First-principles data

r²SCAN run on monoclinic Ti₂BiRbO₆ (C2/c) finished: nearest-neighbour Ti–O distance = 1.75 Å, nearest-neighbour Bi–O distance = 2.10 Å, nearest-neighbour Rb–O distance = 2.73 Å
r²SCAN run on orthorhombic Pt₂Pd₃Mn₃ (Cmmm) finished: nearest-neighbour Mn–Pd distance = 2.66 Å, nearest-neighbour Mn–Pt distance = 2.74 Å
r²SCAN run on rhombohedral PbRbCs₂F₆ (R-3m) finished: nearest-neighbour Pb–F distance = 2.07 Å, nearest-neighbour Rb–F distance = 2.66 Å, nearest-neighbour Cs–F distance = 2.87 Å
r²SCAN run on NbFe3Al2 (C2/m) finished: nearest-neighbour Fe–Al distance = 2.49 Å, nearest-neighbour Nb–Fe distance = 2.56 Å
r2SCAN+rVV10 run on TlAuI6 (P-1) finished: nearest-neighbour Au–I distance = 2.65 Å, nearest-neighbour I–I distance = 2.83 Å, nearest-neighbour Tl–I distance = 3.47 Å
r²SCAN run on orthorhombic BiTiSb (Fmmm) finished: nearest-neighbour Ti–Ti distance = 2.93 Å, nearest-neighbour Ti–Sb distance = 2.96 Å, nearest-neighbour Ti–Bi distance = 3.00 Å
r²SCAN run on orthorhombic Y₂GeSi (Amm2) finished: nearest-neighbour Ge–Si distance = 2.59 Å, nearest-neighbour Y–Si distance = 2.96 Å, nearest-neighbour Y–Ge distance = 2.97 Å
r2SCAN+rVV10 run on triclinic C₁₃H₁₁Br₂NO (P-1) finished: nearest-neighbour H–O distance = 0.98 Å, nearest-neighbour C–H distance = 1.08 Å, nearest-neighbour C–C distance = 1.35 Å, nearest-neighbour C–N distance = 1.35 Å, nearest-neighbour C–Br distance = 1.89 Å, nearest-neighbour H–Br distance = 2.28 Å
r²SCAN run on monoclinic SnNi₃Te₅ (P2/m) finished: nearest-neighbour Ni–Te distance = 2.53 Å, nearest-neighbour Ni–Sn distance = 2.63 Å
r2SCAN+rVV10 run on monoclinic Y₆GeSb₂Se₃ (C2/m) finished: nearest-neighbour Y–Ge distance = 2.85 Å, nearest-neighbour Y–Se distance = 2.90 Å, nearest-neighbour Y–Sb distance = 3.00 Å
r2SCAN+rVV10 run on monoclinic AgGeF₆ (C2/m) finished: nearest-neighbour Ge–F distance = 1.78 Å, nearest-neighbour Ag–F distance = 2.08 Å
r2SCAN+rVV10 run on Rb2TiPoSe2 (C2/m) finished: nearest-neighbour Ti–Se distance = 2.33 Å, nearest-neighbour Ti–Po distance = 2.64 Å, nearest-neighbour Rb–Se distance = 3.36 Å
r²SCAN run on Sc2NbRu3 (Cmmm) finished: nearest-neighbour Nb–Ru distance = 2.69 Å, nearest-neighbour Sc–Ru distance = 2.73 Å
r²SCAN run on RbAsClF3 (P-1) finished: nearest-neighbour As–F distance = 1.76 Å, nearest-neighbour As–Cl distance = 2.87 Å, nearest-neighbour Rb–F distance = 2.89 Å
r²SCAN run on Th2PuP3 (Immm) finished: nearest-neighbour Pu–P distance = 2.90 Å, nearest-neighbour Th–P distance = 2.91 Å
r2SCAN+rVV10 run on BiScSe2 (R-3m) finished: nearest-neighbour Sc–Se distance = 2.67 Å, nearest-neighbour Bi–Se distance = 2.87 Å
r²SCAN run on tetragonal TaZr₈ (I4/mmm) finished: nearest-neighbour Zr–Zr distance = 3.09 Å, nearest-neighbour Zr–Ta distance = 3.13 Å
r²SCAN run on tetragonal Fe₄LaGe₆ (I-42m) finished: nearest-neighbour Fe–Ge distance = 2.32 Å, nearest-neighbour La–Ge distance = 3.14 Å
r2SCAN+rVV10 run on Sr10In2N3 (C2/m) finished: nearest-neighbour Sr–N distance = 2.52 Å, nearest-neighbour Sr–In distance = 3.60 Å
r2SCAN+U+rVV10 run on monoclinic CrK₃Rb₃I₈ (C2/m) finished: nearest-neighbour Cr–I distance = 2.82 Å, nearest-neighbour K–I distance = 3.46 Å, nearest-neighbour Rb–I distance = 3.58 Å
r²SCAN run on rhombohedral GaNi₃Ti₄ (R-3m) finished: nearest-neighbour Ti–Ni distance = 2.45 Å, nearest-neighbour Ti–Ga distance = 2.69 Å
r2SCAN+rVV10 run on NaInBr4 (P212121) finished: nearest-neighbour In–Br distance = 2.52 Å, nearest-neighbour Na–Br distance = 2.93 Å
r²SCAN run on tetragonal Ir₄La₂GeAs₃ (P-4m2) finished: nearest-neighbour Ir–As distance = 2.45 Å, nearest-neighbour Ir–Ge distance = 2.47 Å, nearest-neighbour La–As distance = 3.26 Å
r²SCAN run on Cs4As2O7 (C2) finished: nearest-neighbour As–O distance = 1.67 Å, nearest-neighbour Cs–O distance = 2.92 Å
r2SCAN+rVV10 run on cubic Bi₄Pt₃Sr₃ (I-43d) finished: nearest-neighbour Pt–Bi distance = 2.85 Å, nearest-neighbour Sr–Pt distance = 3.15 Å
r²SCAN run on triclinic KC₂O₂N₅ (P-1) finished: nearest-neighbour O–N distance = 1.22 Å, nearest-neighbour C–N distance = 1.32 Å, nearest-neighbour N–N distance = 1.32 Å, nearest-neighbour K–O distance = 2.69 Å
r²SCAN run on tetragonal Sn₃GaBa (I4mm) finished: nearest-neighbour Ga–Sn distance = 2.75 Å, nearest-neighbour Ba–Ga distance = 3.65 Å
r²SCAN run on tetragonal Cu₃NiCa₂Ge₄ (P-4m2) finished: nearest-neighbour Cu–Ge distance = 2.40 Å, nearest-neighbour Ni–Ge distance = 2.40 Å, nearest-neighbour Ca–Cu distance = 3.15 Å
r²SCAN run on hexagonal AlCuTb (P-62m) finished: nearest-neighbour Cu–Al distance = 2.58 Å, nearest-neighbour Tb–Cu distance = 2.91 Å
r2SCAN+rVV10 run on monoclinic C₆H₅F₄NO₃S (P2₁/c) finished: nearest-neighbour C–H distance = 1.08 Å, nearest-neighbour C–F distance = 1.33 Å, nearest-neighbour C–N distance = 1.33 Å, nearest-neighbour N–F distance = 1.36 Å, nearest-neighbour O–S distance = 1.45 Å
r2SCAN+rVV10 run on trigonal AgTlTeBr₆ (P312) finished: nearest-neighbour Te–Br distance = 2.73 Å, nearest-neighbour Ag–Br distance = 2.85 Å, nearest-neighbour Tl–Br distance = 3.23 Å
r²SCAN run on Ti4Pd3Zn2 (P-3m1) finished: nearest-neighbour Ti–Pd distance = 2.57 Å, nearest-neighbour Pd–Zn distance = 2.65 Å